First-principles data

When tetragonal LaNiPdAs₂ in I4̄m2 (+1% (110) biaxial strain) is calculated with DFT (LDA), the DOS within ~0.2 eV of E_F is 0.403 states/eV per atom.
We ran DFT-PBEsol on trigonal Bi₃Sb₂Te in P3̄m1 and found that its DOS within ~0.2 eV of E_F is 0.590 states/eV per atom.
We ran DFT (r2SCAN) on monoclinic IrCu₂ in C2/m and found that its DOS within ~0.2 eV of E_F is 1.129 states/eV per atom.
We ran r2SCAN+D3(BJ) on Cd2InN in P63/mmc and found that its DOS within ~0.2 eV of E_F is 0.416 states/eV per atom.
We ran r2SCAN+rVV10 on orthorhombic Mg₃RhGa₂ in Immm and found that its DOS within ~0.2 eV of E_F is 0.433 states/eV per atom.
We ran DFT (LDA) on HfNiSi2 in P4/nmm and found that its DOS within ~0.2 eV of E_F is 0.569 states/eV per atom.
We ran HISS on NbPtAl2 in P4/mmm and found that its DOS within ~0.2 eV of E_F is 0.347 states/eV per atom and its mean Fermi speed is 5.553 10⁵ m/s.
When orthorhombic MoNi₅ in Cmmm is calculated with DFT (r2SCAN), the DOS within ~0.2 eV of E_F is 0.876 states/eV per atom.